Ag1 Al2 S4 (P4̄2m, No. 111), biaxially strained by +1% in the (001) plane by HISS → electronic DOS in a window of about ±0.2 eV centered on the Fermi energy 0.515 states/eV per atom, strain energy 1.375 meV/atom, direction-averaged in-plane stress σip (positive for tension) 0.878 GPa
Au3 Nb4 (P6/mmm, No. 191) by SCAN+rVV10 → electronic DOS in a window of about ±0.2 eV centered on the Fermi energy 0.873 states/eV per atom
Fe (R-3m) by DFT-HSE06 → electronic DOS in a window of about ±0.2 eV centered on the Fermi energy 0.851 states/eV per atom, mean Fermi speed 4.540 10⁵ m/s
Mg4IrNiIn2 (P-6m2) by DFT (LDA) → electronic DOS in a window of about ±0.2 eV centered on the Fermi energy 0.528 states/eV per atom
Ni7 Pt1 (Cmmm, No. 65), biaxially strained by +0.8% in the (001) plane by DFT-PBEsol → electronic DOS in a window of about ±0.2 eV centered on the Fermi energy 1.616 states/eV per atom, degree of spin polarisation around EF -76.46 %, maximum atom-resolved spin moment 0.660 Bohr magnetons, strain energy 1.154 meV/atom, direction-averaged in-plane stress σip (positive for tension) 2.110 GPa
P4 Sb1 Y5 (R3̄m, No. 166) by DFT-HSE06 → electronic DOS in a window of about ±0.2 eV centered on the Fermi energy 0.108 states/eV per atom
inverse Heusler Fe₂CoSi (F4̄3m, No. 216), biaxially strained by +1% in the (001) plane by GAM → electronic DOS in a window of about ±0.2 eV centered on the Fermi energy 0.695 states/eV per atom, mean Fermi speed 3.592 10⁵ m/s, degree of spin polarisation around EF -39.97 %, maximum atom-resolved spin moment 2.809 Bohr magnetons, strain energy 1.530 meV/atom, direction-averaged in-plane stress σip (positive for tension) 2.641 GPa
Al4 Bi1 Ga1 P4 (R3m, No. 160) by TPSS → electronic DOS in a window of about ±0.2 eV centered on the Fermi energy 0.089 states/eV per atom
Cu3 Rh5 (Cmmm, No. 65) by PBEsol+SOC → electronic DOS in a window of about ±0.2 eV centered on the Fermi energy 1.354 states/eV per atom
In2 Sn7 (P3̄1m, No. 162), biaxially strained by +1% in the (0001) plane by DFT-HSE06 → electronic DOS in a window of about ±0.2 eV centered on the Fermi energy 0.474 states/eV per atom
cubic perovskite BaNbO₃ (Pm3̄m, No. 221) by rMS-RPBEl → electronic DOS in a window of about ±0.2 eV centered on the Fermi energy 0.255 states/eV per atom
Ge2 Pb1 Si1 (Amm2, No. 38), ε_[100] = -0.8%, uniaxial by WC → electronic DOS in a window of about ±0.2 eV centered on the Fermi energy 0.089 states/eV per atom